Simulation summary

Task: estimate the r2SCAN result for Sc6CoP2 (P-62m).
Answer: magnetization M 0.40 μ_B/atom

Task: estimate the r2SCAN result for RhPdZn$_{2}$ (P4/mmm).
Answer: bare intraband plasma frequency ħω_p 5.57 eV, lowest of the three principal unscreened plasma energies 5.32 eV, lowest plasmon excitation energy 18.41 eV, plasmonic figure of merit −ε′/ε″ at 633 nm 0.23, fraction of incident sunlight absorbed by an opaque specimen 41 % and luminous transmittance T$_{lum}$ for a 10 nm thin film 27 %

Q: What does r2SCAN give for Zr$_{2}$Pd$_{9}$Sn (P4/mmm)?
A: The N(E$_{F}$) including spin-orbit coupling is 0.17 per eV per atom.

Q: What does r2SCAN give for Dy$_{3}$NiGaSe$_{7}$ (P6$_{3}$)?
A: The average Bader volume of Dy is 16.6 Å³, the average Bader volume of Ni is 11.6 Å³, the average Bader volume of Ga is 13.2 Å³ and the average Bader volume of Se is 29.1 Å³.

Task: estimate the r2SCAN result for CaRhGa$_{2}$ (Pnma).
Answer: density of states at the Fermi level 0.31 per eV per atom

Task: estimate the r2SCAN result for Y$_{4}$C$_{2}$F (Imma).
Answer: real permittivity ε′ at 633 nm 3.9 and imaginary part of the dielectric function at 633 nm 7.7

Task: estimate the r2SCAN+rVV10 shifted to the HSE06 gap result for Na2AgSnCl8 (P-1).
Answer: refractive index (589 nm, 37° from c) 1.74, refractive index (589 nm, 53° from c) 1.91 and refractive index at 589 nm in a direction 39° from the b axis 2.42

Q: What does r2SCAN give for CaMg$_{2}$Sn$_{2}$ (P4/nmm)?
A: The mean imaginary part of the interband dielectric function from 800 to 2500 nm is 7.4.

Q: What does r2SCAN give for Sr3LuIrO6 (R-3c)?
A: The absolute value of the nuclear quadrupole coupling constant of lutetium is 2959 MHz, the highest zero-field quadrupole resonance frequency of the Lu nuclei is 634 MHz, the principal component of the electric field gradient at the oxygen site is 8.09 ×10²¹ V/m², the oxygen electric field gradient (EFG) asymmetry parameter is 0.13, the absolute value of the nuclear quadrupole coupling constant of oxygen is 5.01 MHz and the highest zero-field quadrupole resonance frequency of the O nuclei is 1.50 MHz.

Q: What does r2SCAN give for Sr$_{2}$YPt$_{4}$Zn$_{3}$ (P$\bar{4}$m2)?
A: The Fermi-level DOS projected onto Sr 4d orbitals (per eV per Sr atom) is 0.43, the Fermi-level DOS projected onto Y 4d orbitals (per eV per Y atom) is 1.00, the Fermi-level DOS projected onto Pt 5d orbitals (per eV per Pt atom) is 0.17 and the Fermi-level DOS projected onto Zn 3d orbitals (per eV per Zn atom) is 0.009.

Task: estimate the r2SCAN result for the 121Sb Mössbauer spectrum of CsSnSbF6 (P3).
Answer: δ$_{IS}$ (Sb, rel. to InSb) -6.00 mm/s, quadrupolar coupling constant at the Sb nucleus 15.51 mm/s, principal component of the electric field gradient at the antimony site -35.4 ×10²¹ V/m² and antimony electric field gradient (EFG) asymmetry parameter 0.00

Q: What does r2SCAN give for Tb$_{4}$Ni$_{11}$In$_{20}$ (C2/m)?
A: The average Bader volume of Tb is 17.9 Å³, the average Bader volume of Ni is 15.7 Å³ and the average Bader volume of In is 20.7 Å³.